Calculated properties

potassium fluoride (No. 225) | PBEsol | bulk modulus 34 GPa [observed: bulk modulus = 30.22 GPa (rocksalt, 298 K, isothermal, from compiled elastic constants)]